Within r²SCAN molecular dynamics, the recoil ejection of N from the surface of clean GaN(10-10) surface (individual trajectory of nitrogen recoiling perpendicularly outward from the very top of the slab, initial kinetic energy 8.135 eV, 3 N–Ga bonds to the surface, 0 K, 0.99 nm² cell) is found to have a kinetic energy of N along the surface normal at t = 68.63 fs of 0.54 eV and a kinetic energy of N along the surface normal at t = 87.64 fs of 0.39 eV.